hydroxylated α-cristobalite SiO₂(101) (single silanols, 4.9 OH/nm²), band of the Si-O stretch of OH bonded to Hf and Si (one mode per cell) at the reacting site after the step O-HfCl3* + iPrOH → O-HfCl2(OiPr)* + HCl (earlier: HfCl4 binds at O-H and loses Cl as HCl), supercell cross-section 1.6 nm² by rev-vdW-DF2 (remark: the product may have lower forms) => mean bond distance of the stretching bonds 1.681 angstrom